Simulation summary

the N(CH3)2 adlayer on the Sc/Si-terminated ScSi(010) surface (c < a < b) (1.16 nm² surface supercell) was studied in r2SCAN+rVV10//rev-vdW-DF2 (remark: not checked against measurements; the program warned about an electronic state), where its adlayer energy of formation normalized per adsorbate, 4.3 adsorbates per nm², reference gases CH4, NH3 and H2 equals 0.96 eV and its adlayer energy of formation normalized per adsorbate, 6.0 adsorbates per nm², reference gases CH4, NH3 and H2 equals 1.32 eV.

SiF/δ-Ni2Si(100), Ni-terminated surface (lattice constants c > a > b) (1.05 nm² surface supercell) was studied in optB88-vdW//rev-vdW-DF2 (remark: not checked against measurements), where its adlayer energy of formation normalized per adsorbate, 1.0 adsorbates per nm², reference gases HF, SiH4 and H2 equals -1.92 eV, its adlayer energy of formation normalized per adsorbate, 3.8 adsorbates per nm², reference gases HF, SiH4 and H2 equals -2.02 eV, its adlayer energy of formation normalized per adsorbate, 5.7 adsorbates per nm², reference gases HF, SiH4 and H2 equals -2.05 eV, its adlayer energy of formation normalized per adsorbate, 7.6 adsorbates per nm², reference gases HF, SiH4 and H2 equals -2.06 eV, its adlayer energy of formation normalized per adsorbate, 9.6 adsorbates per nm², reference gases HF, SiH4 and H2 equals -1.92 eV and its adlayer energy of formation normalized per adsorbate, 11.5 adsorbates per nm², reference gases HF, SiH4 and H2 equals -1.71 eV.

Within RPBE//rev-vdW-DF2, an adlayer of atomic P on Mo(110) (1.12 nm² cell) (remark: at best metastable in rev-vdW-DF2) is found to have an adlayer formation energy per adsorbate at 16.9/nm², with gaseous PH3 and H2 as reference states of -0.62 eV.

Within rev-vdW-DF2, N adatom layer on the (111) face of nickel (0.85 nm² surface supercell) (remark: not checked against measurements; the surface itself rearranges) is found to have an average formation energy per adsorbed species at 9.4 per square nanometre, relative to N2 in the gas phase of -0.07 eV.

Within RPBE//rev-vdW-DF2, an adlayer of N(CH3)2 on Si-terminated C54-TiSi2(111) (1.36 nm² cell) (remark: not checked against measurements; the surface itself rearranges; may be far too high, as forms that rebuild the surface were set aside) is found to have an adlayer energy of formation normalized per adsorbate, 6.6 adsorbates per nm², reference gases CH4, NH3 and H2 of 3.21 eV, an adlayer energy of formation normalized per adsorbate, 7.3 adsorbates per nm², reference gases CH4, NH3 and H2 of 3.46 eV, an adlayer energy of formation normalized per adsorbate, 8.1 adsorbates per nm², reference gases CH4, NH3 and H2 of 3.92 eV and an adlayer energy of formation normalized per adsorbate, 8.8 adsorbates per nm², reference gases CH4, NH3 and H2 of 4.50 eV.

atomic carbon adsorbed as a layer on Si-terminated NiSi2(111) (1.15 nm² surface supercell) was studied in r2SCAN+rVV10//rev-vdW-DF2 (remark: not checked against measurements; the surface itself rearranges), where its adlayer formation energy per adsorbate at 8.7/nm², with gaseous CH4 and H2 as reference states equals 2.66 eV, its adlayer formation energy per adsorbate at 9.5/nm², with gaseous CH4 and H2 as reference states equals 2.66 eV and its adlayer formation energy per adsorbate at 10.4/nm², with gaseous CH4 and H2 as reference states equals 2.70 eV.

Within optB88-vdW//rev-vdW-DF2, an adlayer of CHC on Hf/N-terminated HfN(100) (1.03 nm² cell) (remark: not checked against measurements; the surface itself rearranges; at best metastable in rev-vdW-DF2; the program warned about an electronic state) is found to have an adlayer formation energy per adsorbate at 11.7/nm², with gaseous CH4 and H2 as reference states of 3.77 eV.

CH3C on Rh(111) (1.01 nm² surface supercell) was studied in optB88-vdW//rev-vdW-DF2, where its adlayer formation energy per adsorbate at 1.0/nm², with gaseous CH4 and H2 as reference states equals 0.89 eV, its adlayer formation energy per adsorbate at 4.0/nm², with gaseous CH4 and H2 as reference states equals 0.93 eV, its adlayer formation energy per adsorbate at 5.0/nm², with gaseous CH4 and H2 as reference states equals 0.94 eV, its adlayer formation energy per adsorbate at 6.0/nm², with gaseous CH4 and H2 as reference states equals 0.95 eV, its adlayer formation energy per adsorbate at 7.0/nm², with gaseous CH4 and H2 as reference states equals 0.99 eV and its adlayer formation energy per adsorbate at 7.9/nm², with gaseous CH4 and H2 as reference states equals 1.04 eV.

an overlayer of zirconium adatoms on the ZrSi2(021) slab terminated by Si (bulk axes c < a < b) (0.92 nm² surface supercell) was studied in optB88-vdW//rev-vdW-DF2 (remark: not checked against measurements), where its average formation energy per adsorbate at a coverage of 1.1 nm⁻², relative to bulk Zr equals -0.37 eV and its average formation energy per adsorbate at a coverage of 9.8 nm⁻², relative to bulk Zr equals -0.22 eV.

Within optB88-vdW//rev-vdW-DF2, an adlayer of atomic C on Si-terminated TiSi(210) (axes b < c < a) (0.97 nm² cell) (remark: not checked against measurements; the surface itself rearranges) is found to have an adlayer formation energy per adsorbate at 4.1/nm², with gaseous CH4 and H2 as reference states of 1.88 eV, an adlayer formation energy per adsorbate at 6.2/nm², with gaseous CH4 and H2 as reference states of 1.92 eV and an adlayer formation energy per adsorbate at 8.2/nm², with gaseous CH4 and H2 as reference states of 1.95 eV.

an adlayer of MoCp on Si-terminated tetragonal MoSi2(112) (1.24 nm² surface supercell) was studied in rev-vdW-DF2 (remark: not checked against measurements; a forced packing, past saturation), where its mean energy of formation per adsorbate from Mo(s), CH4(g) and H2(g) at 4.8 per nm² equals 4.70 eV.

Within rev-vdW-DF2, Si adatom layer on the (10-15) face of ruthenium (1.35 nm² surface supercell) is found to have an adlayer formation energy per adsorbate at 14.8/nm², with gaseous SiH4 and H2 as reference states of -1.26 eV.